Simulation summary

PBE0-D3(BJ)/SMD//B3LYP-D4 with 12 explicit outer waters predicts that the aqueous equilibrium [MoO2(HPO4)(OH)(H2O)2]⁻ ⇌ [MoO2(PO4)(OH)(H2O)]²⁻ + H2O + H⁺ (ligand, in any protonation state: phosphate) (remark: the same calculation in ωB97M-V/SMD missed its lab check; the method's mean absolute error on like measurements is 2.2 log units) has a pKa at 25 °C of 4.7.
ωB97M-V/SMD//B3LYP-D4 with 12 explicit outer waters gives the aqueous [Al(HO2)(OH)(H2O)4]⁺ ion (octahedral, singlet, ligand bound by 1 O, protonated at O; ligand, in any protonation state: peroxide) a total intrinsic atomic orbital charge on the outer waters of 0.36 e.
harmonic transition-state theory on r2SCAN+rVV10//rev-vdW-DF2 predicts that the reaction MoO2(acac)2* + O* → MoO2(CH3C(O)CHC(CH2)O)(acac)* + OH* on Mo(321) (acac: acetylacetonate) (remark: the same calculation in rev-vdW-DF2 missed its lab check on barriers; the barrier may be far too high, as the path may not begin at the reactant's lowest pose) has a log10 of the forward rate constant in s⁻¹ (200 °C, per site at unit coverages) of -6.8, a log10 of the forward rate constant in s⁻¹ (300 °C, per site at unit coverages) of -3.3, a log10 of the forward rate constant in s⁻¹ (400 °C, per site at unit coverages) of -0.9 and a log10 of the backward rate constant in s⁻¹ (300 °C, per site at unit coverages) of -12.5.
optB88-vdW//rev-vdW-DF2 predicts that the step in which adsorbed TiF4 and adsorbed AlH2 react to give adsorbed AlH2F and adsorbed TiF3 on Al-terminated Al3Ti(110) (remark: the same calculation in rev-vdW-DF2 missed its lab check; the saddle has no imaginary mode on a rigid slab) has an activation barrier from the separately adsorbed reactants of 0.54 eV.